First-principles data

HISS predicts that the (110) surface of Ni3ZnAl2 in P4/mmm (4.1 Å film) (remark: doubtful: it includes the strain energy of another functional's geometry) has a specific surface energy of 1.83 J/m2.